DFT results

- one Pd atom on a free-standing trigonal-prismatic (1H) MoS2 monolayer lacking one S atom in the upper face and the S atom directly beneath it: rev-vdW-DF2 on r2SCAN+rVV10 geometries (remark: not checked against measurements) cross-layer diffusion barrier starting at the landing site 3.73 eV
- one K atom on free-standing pristine monolayer 1H-MoS2: r2SCAN+rVV10 (remark: not checked against measurements) cross-layer diffusion barrier starting at the landing site 10.74 eV